Simulation summary

hcp dysprosium | revPBE (remark: 4f moments left out) | m_spin(Dy): 0.00 μB; vs measured: ordered moment 10 μB (hcp, for Dy, approximate)